compound & case & functional & remark & result \\
\hline
tetragonal (P42/nmc) ZrO2 with Ga on 6.25% of the cation sites and compensating vacancies on 1.56% of the O sites & clamped to the polar phase's (111) plane at +2% biaxial strain, in its own lowest orientation, one quasi-random Zr30Ga2O63 cell & LDA & not checked against measurements; the tetragonal cell is distorted, and is tetragonal only on average & tr(ε$_{∞}$)/3 5.44 \\
dissociation of adsorbed SiH into adsorbed H and Si on Rh(111) with 7.9 preadsorbed CO per nm² & supercell area of 1.01 nm² & harmonic transition-state theory on rev-vdW-DF2 & this method missed its lab check on clean surfaces' barriers; the barrier may be too high, as the path starts above the reactants' lowest state & lg(k$_{fwd}$/s⁻¹) at 200 °C 8.8; lg(k$_{fwd}$/s⁻¹) at 300 °C 9.6; lg(k$_{fwd}$/s⁻¹) at 400 °C 10.2; log10 of the backward rate constant in site⁻¹ s⁻¹ at 300 °C and unit coverages 10.4 \\